Relaxed structures from a DFT study of one Sr atom on free-standing monolayer 1H-MoS2 with Nb in place of one Mo

They can include metastable forms and reference structures, such as a clean host or a free molecule. Learned potentials proposed many of the starting structures, and made any amorphous part.

A slab (Mo26NbS54Sr, net moment 1 μB), relaxed in r2SCAN+rVV10:
82
Lattice="14.2758 8.2421 0 -14.2758 8.2421 0 0 0 17" pbc="T T F"
S -3.184 1.84 5.948
S 3.186 1.841 5.949
S 0.001 1.874 5.943
S -7.932 4.582 5.934
S -4.763 4.58 5.938
S -1.593 4.592 5.938
S 1.595 4.592 5.938
S 4.765 4.58 5.938
S 7.933 4.582 5.935
S -12.654 7.308 5.944
S -9.503 7.33 5.938
S -6.34 7.329 5.932
S -3.174 7.332 5.932
S 0.001 7.327 5.934
S 3.175 7.332 5.932
S 6.342 7.328 5.932
S 9.505 7.329 5.938
S 12.656 7.308 5.943
S -7.928 10.08 5.938
S -4.759 10.072 5.932
S -1.583 10.072 5.938
S 1.584 10.072 5.938
S 4.761 10.072 5.932
S 7.93 10.08 5.937
S -3.177 12.811 5.938
S 0.001 12.809 5.948
S 3.179 12.811 5.938
Nb 0.001 0.002 7.503
Mo -4.769 2.756 7.5
Mo -1.616 2.776 7.501
Mo 1.617 2.777 7.501
Mo 4.771 2.756 7.5
Mo -9.511 5.494 7.492
Mo -6.346 5.498 7.489
Mo -3.179 5.507 7.491
Mo 0.001 5.503 7.492
Mo 3.181 5.507 7.491
Mo 6.348 5.498 7.49
Mo 9.513 5.494 7.492
Mo -7.917 8.246 7.491
Mo -4.758 8.244 7.487
Mo -1.586 8.242 7.489
Mo 1.587 8.242 7.489
Mo 4.759 8.244 7.487
Mo 7.919 8.246 7.491
Mo -11.064 8.256 7.502
Mo 11.066 8.256 7.501
Mo -6.341 10.992 7.49
Mo -3.176 10.98 7.491
Mo 0.001 10.979 7.5
Mo 3.178 10.979 7.491
Mo 6.343 10.992 7.489
Mo -1.594 13.7 7.502
Mo 1.595 13.699 7.502
S -7.929 4.58 9.044
S -4.766 4.59 9.047
S -1.598 4.61 9.048
S 1.599 4.611 9.048
S 4.768 4.59 9.047
S 7.931 4.58 9.045
S -9.485 7.324 9.048
S -6.336 7.329 9.044
S -3.176 7.335 9.044
S 0.001 7.33 9.044
S 3.178 7.335 9.044
S 6.337 7.329 9.044
S 9.486 7.324 9.048
S -7.918 10.078 9.047
S -4.761 10.068 9.044
S -1.589 10.064 9.047
S 1.591 10.064 9.047
S 4.763 10.068 9.043
S 7.92 10.078 9.047
S -3.191 12.798 9.049
S 3.192 12.798 9.048
S -3.192 1.845 9.056
S 3.194 1.845 9.057
S 0.001 1.921 9.068
S -12.613 7.284 9.068
S 12.615 7.285 9.068
S 0.001 12.799 9.057
Sr 0 0.001 11.068

A slab (Mo26NbS54Sr, net moment 1 μB), relaxed in r2SCAN+rVV10:
82
Lattice="14.2758 8.2421 0 -14.2758 8.2421 0 0 0 17" pbc="T T F"
S -3.177 1.836 5.944
S 0.006 1.873 5.916
S -7.922 4.58 5.929
S -4.754 4.58 5.931
S -1.586 4.589 5.933
S 1.59 4.592 5.929
S 4.756 4.58 5.931
S 7.925 4.586 5.94
S -12.643 7.313 5.922
S -9.5 7.329 5.935
S -6.336 7.326 5.93
S -3.168 7.329 5.937
S -0.001 7.329 5.937
S 3.173 7.332 5.929
S 6.338 7.33 5.936
S 9.498 7.331 5.943
S -11.097 10.076 5.939
S -7.927 10.076 5.935
S -4.756 10.07 5.941
S -1.582 10.067 5.945
S 1.586 10.073 5.938
S 4.761 10.075 5.932
S 7.93 10.075 5.938
S 3.19 12.821 5.936
S 12.653 7.306 5.958
S -3.178 12.82 5.977
S 0.003 12.822 5.979
Nb 0.028 0.018 7.496
Mo -4.761 2.756 7.491
Mo -1.593 2.767 7.492
Mo 1.6 2.771 7.489
Mo 4.762 2.751 7.488
Mo -9.497 5.495 7.489
Mo -6.338 5.496 7.486
Mo -3.171 5.5 7.489
Mo 0.003 5.5 7.488
Mo 3.172 5.504 7.485
Mo 6.333 5.497 7.491
Mo 9.482 5.514 7.505
Mo -11.074 8.246 7.499
Mo -7.917 8.241 7.488
Mo -4.758 8.236 7.491
Mo -1.586 8.238 7.501
Mo 1.593 8.24 7.49
Mo 4.754 8.246 7.488
Mo 7.917 8.247 7.5
Mo 11.056 8.26 7.506
Mo -6.348 10.993 7.493
Mo -3.17 10.956 7.504
Mo 0.004 10.96 7.504
Mo 3.181 10.987 7.491
Mo 6.346 10.994 7.488
Mo -1.588 13.726 7.535
Mo 1.628 13.739 7.501
S 3.181 1.843 9.043
S -3.182 1.859 9.047
S -7.918 4.58 9.043
S -4.757 4.585 9.043
S -1.586 4.593 9.045
S 1.593 4.595 9.044
S 4.751 4.581 9.042
S 7.903 4.579 9.05
S -9.49 7.326 9.047
S -6.339 7.322 9.044
S -3.176 7.32 9.048
S 0.008 7.32 9.046
S 3.175 7.328 9.044
S 6.326 7.328 9.047
S -7.931 10.074 9.043
S -4.772 10.055 9.048
S 1.603 10.058 9.049
S 4.764 10.074 9.043
S 7.925 10.086 9.046
S 0.062 12.792 9.046
S 3.21 12.814 9.047
S 0.01 1.89 9.066
S -12.636 7.32 9.08
S 9.484 7.339 9.066
S 12.659 7.374 9.075
S -1.582 10.054 9.064
S -3.235 12.787 9.053
Sr -1.58 13.729 11.084

A slab (Mo26NbS54Sr, net moment 1 μB), relaxed in r2SCAN+rVV10:
82
Lattice="14.2758 8.2421 0 -14.2758 8.2421 0 0 0 17" pbc="T T F"
S -3.182 1.842 5.971
S 3.178 1.84 5.971
S -0.002 1.858 5.967
S -7.934 4.582 5.962
S -4.761 4.581 5.958
S -1.589 4.581 5.966
S 1.586 4.58 5.966
S 4.758 4.58 5.958
S 7.931 4.582 5.963
S -12.654 7.307 5.986
S -9.497 7.325 5.963
S -6.336 7.327 5.956
S -3.172 7.325 5.958
S -0.001 7.318 5.963
S 3.17 7.324 5.958
S 6.332 7.327 5.955
S 9.493 7.325 5.963
S 12.65 7.309 5.986
S -7.925 10.078 5.96
S -4.754 10.074 5.964
S -1.587 10.065 5.968
S 1.585 10.064 5.969
S 4.752 10.074 5.964
S 7.922 10.079 5.96
S -3.177 12.817 5.984
S -0.001 12.813 6.013
S 3.175 12.816 5.983
Nb -0.001 0.013 7.55
Mo -4.771 2.756 7.517
Mo -1.601 2.765 7.532
Mo 1.597 2.764 7.532
Mo 4.767 2.755 7.517
Mo -9.505 5.495 7.527
Mo -6.343 5.497 7.513
Mo -3.176 5.499 7.515
Mo -0.002 5.495 7.521
Mo 3.173 5.498 7.516
Mo 6.34 5.496 7.513
Mo 9.502 5.496 7.527
Mo -7.914 8.244 7.515
Mo -4.755 8.24 7.514
Mo -1.589 8.231 7.52
Mo 1.587 8.231 7.519
Mo 4.752 8.24 7.514
Mo 7.909 8.244 7.515
Mo -11.05 8.261 7.526
Mo 11.046 8.262 7.526
Mo 0 10.946 7.532
Mo -6.344 10.992 7.516
Mo -3.175 10.978 7.53
Mo 3.172 10.977 7.529
Mo 6.341 10.992 7.516
Mo -1.614 13.713 7.554
Mo 1.612 13.712 7.554
S -3.199 1.856 9.076
S -0.002 1.888 9.117
S 3.195 1.854 9.076
S -7.92 4.578 9.073
S -4.764 4.585 9.069
S -1.595 4.595 9.077
S 1.591 4.594 9.077
S 4.76 4.584 9.069
S 7.917 4.579 9.073
S -12.588 7.342 9.104
S -9.474 7.33 9.077
S -6.333 7.326 9.069
S -3.178 7.322 9.072
S -0.001 7.317 9.074
S 3.175 7.322 9.072
S 6.329 7.325 9.069
S 9.469 7.331 9.078
S 12.583 7.343 9.104
S -1.596 10.044 9.082
S 1.594 10.043 9.082
S -7.923 10.078 9.069
S -4.766 10.064 9.073
S 4.764 10.063 9.073
S 7.92 10.079 9.069
S -3.207 12.8 9.093
S -0.001 12.751 9.082
S 3.204 12.799 9.094
Sr -0.002 14.699 11.045

A slab (Mo26NbS54Sr, net moment 1 μB), relaxed in r2SCAN+rVV10:
82
Lattice="14.2758 8.2421 0 -14.2758 8.2421 0 0 0 17" pbc="T T F"
S 3.084 1.785 5.642
S -3.207 1.859 5.573
S -4.814 4.594 5.588
S -1.634 4.616 5.587
S 1.549 4.625 5.611
S 4.707 4.6 5.592
S 7.894 4.622 5.578
S -9.582 7.309 5.568
S -6.387 7.343 5.579
S -3.219 7.356 5.575
S -0.041 7.357 5.594
S 3.133 7.358 5.602
S 6.294 7.36 5.592
S 9.486 7.391 5.566
S -7.986 10.105 5.58
S -4.796 10.111 5.573
S -1.631 10.099 5.594
S 1.548 10.098 5.603
S 4.704 10.115 5.611
S 7.872 10.103 5.606
S -3.165 12.864 5.583
S -0.013 12.867 5.612
S 3.12 12.901 5.625
S 6.281 12.851 5.623
S 0.003 1.869 5.669
S 12.979 7.52 6.187
Mo -1.662 2.786 7.137
Mo -3.227 5.532 7.137
Mo 6.301 5.525 7.141
Mo 9.494 5.542 7.13
Mo -7.972 8.263 7.126
Mo -4.803 8.276 7.131
Mo -1.639 8.266 7.142
Mo 11.044 8.261 7.104
Mo -6.383 11.021 7.126
Mo -3.221 11.02 7.148
Mo -1.63 13.738 7.147
Mo 1.517 2.814 7.171
Mo 4.717 2.775 7.151
Mo -9.566 5.541 7.194
Mo -6.387 5.52 7.152
Mo -0.048 5.536 7.157
Mo 3.138 5.534 7.162
Mo -11.079 8.194 7.182
Mo 1.544 8.267 7.161
Mo 4.716 8.274 7.16
Mo 7.882 8.264 7.155
Mo -0.042 10.981 7.164
Mo 3.118 11.018 7.173
Mo 6.293 11.018 7.17
Mo 9.469 11.007 7.151
Mo 1.531 13.72 7.194
S -13.062 7.582 8.204
S 3.125 1.836 8.704
S -0.105 1.945 8.748
S -7.961 4.609 8.726
S -4.799 4.6 8.702
S -1.656 4.619 8.693
S 1.543 4.64 8.724
S 4.729 4.603 8.707
S 7.903 4.614 8.678
S 6.306 7.347 8.709
S -9.529 7.379 8.732
S -6.382 7.363 8.692
S -3.23 7.356 8.694
S -0.057 7.359 8.709
S 3.135 7.358 8.718
S 9.51 7.35 8.697
S 11.068 10.049 8.69
S -7.96 10.103 8.681
S -4.809 10.106 8.692
S -1.653 10.079 8.704
S 1.542 10.08 8.722
S 4.711 10.098 8.723
S 7.888 10.093 8.711
S -0.095 12.806 8.727
S -3.225 12.88 8.704
S 3.084 12.85 8.765
Nb 1.193 14.464 10.153
Sr 1.339 1.227 11.011
S -0.632 15.442 10.96
S -11.419 7.005 11.434

A slab (Mo26NbS54Sr, net moment 1 μB), relaxed in r2SCAN+rVV10:
82
Lattice="14.2758 8.2421 0 -14.2758 8.2421 0 0 0 17" pbc="T T F"
S -3.182 1.88 5.418
S -4.833 4.608 5.43
S -1.633 4.631 5.435
S 4.678 4.603 5.442
S 7.86 4.618 5.414
S -6.426 7.362 5.436
S -3.239 7.375 5.415
S -0.055 7.378 5.429
S 3.112 7.377 5.439
S 6.271 7.372 5.43
S 9.437 7.382 5.387
S -8.02 10.109 5.442
S -4.818 10.124 5.421
S -1.647 10.132 5.432
S 1.525 10.132 5.441
S 7.855 10.124 5.443
S -3.186 12.876 5.428
S 3.06 1.777 5.531
S -8.026 4.644 5.482
S 1.541 4.62 5.471
S -9.661 7.35 5.484
S 4.686 10.14 5.452
S 0.008 12.937 5.481
S 3.093 12.946 5.51
S 0.014 1.865 5.563
S 12.947 7.519 5.927
Mo 11.021 8.211 6.896
Mo -1.627 2.812 6.996
Mo 4.689 2.785 7.02
Mo -6.403 5.536 7.005
Mo -3.239 5.547 6.974
Mo 6.278 5.535 6.981
Mo 9.458 5.543 6.963
Mo -0.057 5.559 7
Mo 3.12 5.556 7.008
Mo -8.002 8.282 7
Mo -4.824 8.291 6.976
Mo -1.653 8.29 6.977
Mo 1.524 8.294 6.995
Mo 4.697 8.292 6.995
Mo 7.862 8.281 6.99
Mo -6.408 11.031 6.976
Mo -3.237 11.04 6.993
Mo -0.065 11.026 7
Mo 3.097 11.031 7.019
Mo 6.277 11.039 7.014
Mo 9.458 11.014 6.983
Mo -1.661 13.784 6.988
Mo 1.529 2.821 7.07
Mo -9.585 5.563 7.076
Mo -11.154 8.239 7.127
Mo 1.528 13.765 7.112
S -4.804 4.606 8.539
S 7.874 4.623 8.521
S -1.663 4.654 8.537
S 9.491 7.344 8.533
S -6.394 7.377 8.547
S -3.24 7.374 8.53
S -0.072 7.387 8.546
S 6.286 7.363 8.544
S -12.981 7.493 8.462
S 11.073 10.041 8.504
S -7.98 10.124 8.548
S -4.825 10.12 8.537
S -1.664 10.106 8.542
S 7.876 10.107 8.548
S 3.118 1.886 8.612
S -7.965 4.622 8.587
S 4.708 4.629 8.559
S 1.533 4.683 8.581
S -9.542 7.409 8.615
S 3.114 7.386 8.556
S 1.508 10.105 8.56
S 4.699 10.106 8.563
S -0.122 12.84 8.586
S 3.097 12.809 8.632
S -3.258 12.905 8.551
S -0.084 2.044 8.686
Sr 12.848 8.028 9.808
Nb 1.615 14.183 10.272
S -10.937 6.578 11.401
S -0.168 14.527 11.613
